Computed values

Crystal; Space group; Case; Theory; Remark; Theoretical bandgap energy [eV]; experiment
Sn₃CGe₂; #119; -; HSE; -; 0.00; -
LaYInGa; P4mm; -; rSCAN; -; 0.00; -
W₂Nb; #63; -1.2% (100) biaxial strain; GGA-PBEsol; -; 0.00; -
PbTe; #194; -; GGA-PBEsol; -; 1.03; PbTe (phase not stated): band gap = 0.29 eV (298 K, direct, at L, optical absorption)
FrInS₂; #15; -; DD-RSH-CAM; -; 4.42; -
Rb₂CdF₄; #139; (001)-plane biaxial strain: +1.6%, cell clamped out of plane; vdW-DF3-opt1; -; 3.75; -
MgHfAu₂; #225; cell parameters taken from MgHfPd₂; HSE; -; 0.00; -
TiBiS2; P-6m2; +5.4% shear strain between [11-20] and [0001]; HSE; -; 0.00; -
TiGeAs; I4mm; -; HSE; -; 0.00; -
BaSrPb4Te6; C2/m; -2.4% uniaxial strain along [010]; HISS+SOC; doubtful: the step to a band edge, which was taken from another method's bands, may not hold here; 1.01; -
CdGa₄P₄S; #160; -; HLE17; -; 1.84; -
LiIrBi₂O₆; #146; (112̄0)-plane biaxial strain: -3.6%, cell clamped out of plane; GGA-PBEsol; -; 0.00; -
In₃Al₂P₂As₃; #44; under +4.5% shear between [100] and [001]; HSE; -; 1.38; -
MgBi₂F₈; #12; -; RS-DDH+SOC; -; 7.00; -
Ni₆In₅Sn; #155; under +2.25% shear between [0001] and [11̄00]; HSE03; -; 0.00; -
AuRhO2; R-3m; -; M05; -; 2.56; -